Compound & Symmetry & Case & Method & Result \\
\hline
Hf2CoSi2 & C2/m & (010) surface, 7.7 Å film & r2SCAN meta-GGA & ⟨d_NN⟩ 2.414 Å; slab thickness d between the centres of the outermost atoms 6.393 Å; min. internuclear distance 2.157 Å \\
CaCsF₂H & #123 & - & HSE06 hybrid DFT & elastic constant C44 22.16 GPa; ν_H 0.231; longitudinal wave velocity of the polycrystalline aggregate 4.462 km/s; polycrystalline transverse sound velocity 2.639 km/s; elastic Debye temperature θ_D 326.1 K \\
In₂La₃Mg₃Pd & #189 & - & r²SCAN-L & average DOS within approximately ±0.2 eV of the Fermi level 0.905 states/eV per atom \\
CoP₂Ru & #11 & - & DFT (PBEsol) & average DOS within approximately ±0.4 eV of the Fermi level 0.484 states/eV per atom \\
TaPd & P4/nmm & (100) surface, 8.2 Å film & rVV10 & average DOS within approximately ±0.2 eV of the Fermi level 1.090 states/eV per atom \\
Sc4S5Se & C2/m & (010) surface, 7.4 Å film & N12-SX & calculated minimum direct energy gap 2.466 eV \\
Ca3Ga4Al2 & C2/m & - & r2SCAN meta-GGA & average DOS within approximately ±0.4 eV of the Fermi level 0.358 states/eV per atom \\
S₄SbSc₈Ta & #38 & - & rev-vdW-DF2 & average DOS within approximately ±0.4 eV of the Fermi level 0.787 states/eV per atom \\